| Formula | Case | Method | Remark | F binding energy, positive when bound, referenced to 2 separate F_i 5.1 Å into a-InGaZnO4, E_F at the VBM of a-InGaZnO4 [eV] | E_B (bound if positive) relative to 2 separate interstitial F atoms at 5.1 Å in a-InGaZnO4, for E_F = E_midgap(a-InGaZnO4) [eV] |
|---|---|---|---|---|---|
| an O vacancy with added 2 F near the interface of amorphous SiO2 on amorphous InGaZnO4 | 3.1 Å into the amorphous InGaZnO4 from interface 2 | hybrid DFT (HSE06) | one site in one model; a lower structure may be missing; not checked against measurements | 3.07 | 3.07 |